Calculated properties

wurtzite cadmium(II) sulfide [P6₃mc], Pdᵢ by r2SCAN+rVV10 with HSE06 band edges (remark: a lower state may be missing; a further charge may be stable; a charge may not be stable) => highest stable charge 2 e
reaction SiCH3* → CH3* + Si* on Mo/Si-terminated tetragonal MoSi2(110) by RPBE//rev-vdW-DF2 => activation barrier from the adsorbed reactant 1.28 eV
2H-MoTe2 (P63/mmc) with Ge on 2.08% of the Te sites (5.4×10²⁰ cm⁻³), bulk layered crystal, periodic array of neutral dopants, at the undoped r2SCAN+rVV10 lattice, no spin-orbit coupling by r2SCAN on r2SCAN+rVV10 geometries (remark: not checked against measurements) => calculated change in the band gap on doping (between the host-like band edges) 0.022 eV
InGaZnO₄ with an amorphous structure, Zn atom (bonded to 3 O and 1 H; to 4 O without the defect; 1.75 Å from the defect) at an O vacancy holding one H (charge -1; as H on metal; the missing O was bonded to 1 In, 2 Ga and 1 Zn; nearest metals Zn at 1.9 Å, Ga at 1.9 Å, In at 2.5 Å, Ga at 2.9 Å and Ga at 3.1 Å) by HSE06 on r2SCAN geometries (remark: such values missed their lab check; a learned potential made the glass; it may ionize in a larger cell; metals trap two of the electrons, and in HSE06 such forms are almost never as stable as charge +1; includes a lasting rearrangement of the glass) => quadrupole coupling C_Q of ⁶⁷Zn 23.7 MHz
Si dangling bond (backed by two O and one Si) with P in place of the Si near the interface of SiO2 on Si(111), 1.4 Å into the a-SiO₂ from interface 1 by HISS (remark: one site in one model; shallow levels aren't counted) => stable charge across the gap of Si 0.00 e
pristine nickel (111) substrate, N atom (in NH2; bonded to 2 H, and to 2 Ni of the surface) of the adsorbed product of the step NH3 → NH2* + H* (NH3 dissociates at a bond to H), adsorbate coverage of 1.20 per nm² by r2SCAN+rVV10 (remark: the product may have lower forms) => bond length N-H 1.02 Å, shortest bond length N-Ni (to the surface) 1.90 Å, longest bond length N-Ni (to the surface) 1.94 Å, height above the adsorbate-free surface's top heavy atom 1.6 Å
Al₂Sc [Fd3̄m], isolated 1.53 nm thick (111) slab, 13 atomic planes, Al termination top and bottom, bulk-truncated d12(Al–Sc) = 1.64 Å, 300 K, I ∥ [12̄1] by RPBE on rescaled r2SCAN geometries (remark: not checked against measurements) => ballistic conductance per width (Fermi level shifted by -0.2 eV) 10.5 G₀/nm, ballistic conductance per width (Fermi level shifted by -0.1 eV) 9.11 G₀/nm, ballistic conductance per width (Fermi level shifted by +0.1 eV) 7.93 G₀/nm, ballistic conductance per width (Fermi level shifted by +0.2 eV) 6.50 G₀/nm
dissociation of adsorbed HF into F* and H* on Ru(0001) at a F precoverage of 11.8 nm⁻², 1.02 nm² of surface per periodic cell by optB88-vdW//rev-vdW-DF2 (remark: not checked against measurements; an adsorbed state may be short-lived) => reaction energy (each species adsorbed separately) 1.18 eV
boron nitride [F4̄3m], O_N–V_B center, q = -1, S = 1/2, approximate Cs symmetry by DD-PBE0 on HSE06 geometries => net spin on all the B atoms -0.01 electrons, net spin on all the N atoms 1.01 electrons, net spin on all the O atoms 0.00 electrons
bare NiAl(110), ordered monolayer of the carboxylic acid C7HF5O2 (R-COOH → RCOO* + ½ H2, R = pentafluorophenyl) by optB88-vdW on rev-vdW-DF2 geometries (remark: not checked against measurements; a small difference, which magnifies errors) => reaction energy per added molecule (on going from 2.89 to 3.46 per nm², negative if favourable) -2.8 eV, reaction energy per added molecule (on going from 3.46 to 4.33 per nm², negative if favourable) -2.5 eV
one Y atom on free-standing monolayer 1H-MoS2 with Nb in place of one Mo, where it lands, in a periodic sheet of 81 atoms by HSE06+rVV10 on r2SCAN+rVV10 geometries => highest filled level relative to the vacuum (on the atom's side) -4.13 eV, lowest empty level relative to the vacuum (on the atom's side) -3.70 eV
alpha-cristobalite SiO₂ (101) surface carrying 4.9 × 10¹⁴ single silanols/cm², band of the bend of OH bonded to Si (mixed with the Si-O stretch of OH bonded to Si; the higher in wavenumber of 2 such; 2 modes per cell) at the reacting site after the step Hf-O-H* + HfCl4 → Hf-O-HfCl3* + HCl (earlier: HfCl4 binds at O-H and loses Cl as HCl, then H2O replaces the grafted group's Cl with OH, releasing HCl (three times)), cell covering 1.6 square nanometres by PBEsol (remark: not checked against measurements; the product may have lower forms; rough, from few k-points) => infrared intensity (per cell, summed over both in-plane directions) 360 km/mol
the reaction CH3CH(CH3)NCHCH* → CH3CH(CH2)NCHCH* + H* on Ni/Si-terminated NiSi(010) (axes b < a < c) by RPBE//rev-vdW-DF2 (remark: not checked against measurements) => reaction energy (each species adsorbed separately) -0.23 eV
In atom occupying an Ru site in amorphous Ru₈₀P₂₀, mean across local environments, one per site by RPBE on r2SCAN geometries (remark: not checked against measurements; a learned potential made the glass; some hops end in hardly any well; only 2 sites gave a value; sites were chosen for an easy hop of the host's atom) => barrier to hop into a neighbouring Ru vacancy 0.51 eV
the reaction 5 MoOCl4(g) + 8 SiH4(g) → Mo5Si3(s) + 5 SiCl4(g) + 11 H2(g) + 5 H2O(g) by CCSD(T) with measured sublimation enthalpies and rev-vdW-DF2's formation energy of the solid => reaction enthalpy at 298 K -24.11 eV
Mn at the coincidence interface of Ir(111) with N-terminated wurtzite AlN(000-1), one solute atom per 0.77 nm², matched at 4:3 surface cells, rotated by 30°, AlN strained by 1% and 1% by r2SCAN (remark: not checked against measurements; an idealized interface, with no sites tried inside the AlN; the fracture surfaces are metastable; includes a transfer of charge that parted faces wouldn't have) => free-surface segregation energy from a substitutional site in bulk Ir (negative if bound) (solute on the AlN fracture surface) -1.43 eV